First-principles data

With HSE06+BSE, we obtain for tetragonal ordered K0.5Na1.5S in P-4m2 a binding energy of the lowest direct exciton of 0.570 eV, an energy of the lowest bright exciton of 2.850 eV and a refractive index at 589 nm with excitons of 2.266.
Calculations on trigonal boron monoselenide in P-3m1 with HSE06+BSE yield a binding energy of the lowest direct exciton of 0.303 eV, an energy of the lowest bright exciton of 3.589 eV and a refractive index at 589 nm with excitons of 2.919.
With G0W0+BSE, we obtain for cubic Ba2GaTaO6 in Fm-3m a binding energy of the lowest direct exciton of 1.010 eV and a refractive index at 589 nm with excitons of 2.114.
Calculations on tetragonal ordered Zr0.75Hf0.25O2 in I-42m with HSE06+BSE yield a binding energy of the lowest direct exciton of 0.345 eV, an energy of the lowest bright exciton of 5.562 eV and a refractive index at 589 nm with excitons of 2.266.
As measured, unstrained Li2O (cubic, Fm-3m) has a refractive index of 1.644 (at 589 nm, 298 K). Calculations on tetragonal lithium oxide in P42/mnm (+3% (001) biaxial strain) with HSE06+BSE yield a binding energy of the lowest direct exciton of 0.688 eV, an energy of the lowest bright exciton of 4.033 eV and a refractive index at 589 nm with excitons of 1.893.
Calculations on triclinic ordered LiTa0.5Nb0.5O3 in P1 with HSE06+BSE yield a binding energy of the lowest direct exciton of 1.239 eV, an energy of the lowest bright exciton of 4.194 eV and a refractive index at 589 nm with excitons of 2.120.
Calculations on tetragonal ordered Ba0.5Sr0.5W0.5Mo0.5O4 in I-4 with HSE06+BSE yield a binding energy of the lowest direct exciton of 2.054 eV, an energy of the lowest bright exciton of 4.646 eV and a refractive index at 589 nm with excitons of 1.938.
In experiments on BaCO3 (witherite, Pnma), the refractive index is 1.6 (powder, pigment, direction-averaged). Calculations on monoclinic barium carbonate in C2/m with HSE06+BSE yield a binding energy of the lowest direct exciton of 1.950 eV and a refractive index at 589 nm with excitons of 1.752.
Calculations on monoclinic K2SnPbF6 in Pm with HSE06+BSE yield a binding energy of the lowest direct exciton of 1.066 eV, an energy of the lowest bright exciton of 3.451 eV and a refractive index at 589 nm with excitons of 1.889.
With HSE06+BSE, we obtain for tetragonal Hf3GeO8 in I-42m a binding energy of the lowest direct exciton of 0.591 eV, an energy of the lowest bright exciton of 5.983 eV and a refractive index at 589 nm with excitons of 2.160.
Calculations on C2H6Zn in P21/c (at 1.5 GPa) with HSE06+BSE yield a binding energy of the lowest direct exciton of 1.136 eV, an energy of the lowest bright exciton of 4.901 eV and a refractive index at 589 nm with excitons of 1.949.
With HSE06+BSE, we obtain for rhombohedral thorium nitride fluoride in R-3m (remark: doubtful) a binding energy of the lowest direct exciton of 0.523 eV and a refractive index at 589 nm with excitons of 2.352.